According to r²SCAN+DMFT at 600 K with a fixed double counting, paramagnetic, calcium nickel nitride (CaNiN) (P4₂/mmc, No. 131) (double counting: fixed, bands: r2scan, kelvin: 600) has a paramagnet's gap by DMFT of 0.0 eV, a paramagnet's largest lasting local moment along one axis by DMFT of 0.21 μB and a largest instantaneous local moment along one axis by DMFT of 1.06 μB. At the PBEsol+DMFT at 600 K with a fixed double counting, paramagnetic level, Pd₁₄CoScTh₄ (C2/m, No. 12) (double counting: fixed, bands: pbesol, kelvin: 600) shows a paramagnet's gap by DMFT of 0.0 eV, a mass enhancement by DMFT of 1.79, an electronic heat capacity coefficient γ by DMFT, per formula unit of 28.7 mJ/(mol K²), a paramagnet's largest lasting local moment along one axis by DMFT of 0.66 μB and a largest instantaneous local moment along one axis by DMFT of 1.46 μB. At the r²SCAN+DMFT at 550 K with U = 6.1 eV, J = 0.75 eV and a fixed double counting, paramagnetic level, GaFe₂Y₂Ge₂Si (Amm2, No. 38) (u: 6.1, j: 0.75, double counting: fixed, bands: r2scan, kelvin: 550) shows a paramagnet's gap by DMFT of 0.0 eV, a paramagnet's largest lasting local moment along one axis by DMFT of 0.96 μB and a largest instantaneous local moment along one axis by DMFT of 1.94 μB. According to r²SCAN+DMFT at 600 K with a fixed double counting, paramagnetic, Ti₇Te₈ (P3m1, No. 156) (double counting: fixed, bands: r2scan, kelvin: 600) has a paramagnet's gap by DMFT of 0.0 eV, a paramagnet's largest lasting local moment along one axis by DMFT of 0.70 μB and a largest instantaneous local moment along one axis by DMFT of 1.71 μB. According to r²SCAN+DMFT at 600 K, paramagnetic, VNb₄N₆ (P6̄c2, No. 188) (double counting: following, bands: r2scan, kelvin: 600) has a paramagnet's gap by DMFT of 0.0 eV, a paramagnet's largest lasting local moment along one axis by DMFT of 0.93 μB and a largest instantaneous local moment along one axis by DMFT of 1.87 μB. According to r²SCAN+DMFT at 600 K with a fixed double counting, paramagnetic, NiFe₃Y₆ (Cm, No. 8) (double counting: fixed, bands: r2scan, kelvin: 600) has a paramagnet's gap by DMFT of 0.0 eV, a paramagnet's largest lasting local moment along one axis by DMFT of 1.06 μB and a largest instantaneous local moment along one axis by DMFT of 2.03 μB. At the r²SCAN+DMFT at 600 K, paramagnetic level, Cr₄ZnN₅ (I4/m, No. 87) (double counting: following, bands: r2scan, kelvin: 600) shows a paramagnet's gap by DMFT of 0.0 eV, a lasting local moment by DMFT of 2.48 μB and an instantaneous local moment by DMFT of 2.8 μB. At the r²SCAN+DMFT at 600 K with a fixed double counting, paramagnetic level, MnTa₇Ti₄ (P4/mmm, No. 123) shows a paramagnet's gap by DMFT of 0.0 eV, a mass enhancement by DMFT of 1.14, an electronic heat capacity coefficient γ by DMFT, per formula unit of 52.3 mJ/(mol K²), an instantaneous local moment by DMFT of 1.99 μB and a lasting local moment by DMFT of 0.49 μB. At the r²SCAN+DMFT at 600 K with a fixed double counting, paramagnetic level, Ni₃MgS₄ (R3̄m, No. 166) (double counting: fixed, bands: r2scan, kelvin: 600) shows a paramagnet's gap by DMFT of 0.0 eV, a paramagnet's largest lasting local moment along one axis by DMFT of 0.53 μB and a largest instantaneous local moment along one axis by DMFT of 1.16 μB. According to PBEsol+DMFT at 600 K with a fixed double counting, paramagnetic, Fe₄ThYB₄ (P4/mmm, No. 123) (double counting: fixed, bands: pbesol, kelvin: 600) has a paramagnet's gap by DMFT of 0.0 eV, a mass enhancement by DMFT of 1.75, an electronic heat capacity coefficient γ by DMFT, per formula unit of 61.1 mJ/(mol K²), a paramagnet's largest lasting local moment along one axis by DMFT of 0.66 μB and a largest instantaneous local moment along one axis by DMFT of 1.86 μB. According to PBEsol+DMFT at 600 K with a fixed double counting, paramagnetic, FeScC₂ (P6₃/mmc, No. 194) (double counting: fixed, bands: pbesol, kelvin: 600) has a paramagnet's gap by DMFT of 0.0 eV, a mass enhancement by DMFT of 1.84, an electronic heat capacity coefficient γ by DMFT, per formula unit of 13.5 mJ/(mol K²), a paramagnet's largest lasting local moment along one axis by DMFT of 0.78 μB and a largest instantaneous local moment along one axis by DMFT of 1.90 μB. According to PBEsol+DMFT at 600 K with U = 4.8 eV, paramagnetic, V₂Sc₂Ba₃As₂O₅ (I4/mmm, No. 139) (u: 4.8, double counting: following, bands: pbesol, kelvin: 600) has a paramagnet's gap by DMFT of 0.0 eV, a paramagnet's largest lasting local moment along one axis by DMFT of 1.57 μB and a largest instantaneous local moment along one axis by DMFT of 2.36 μB.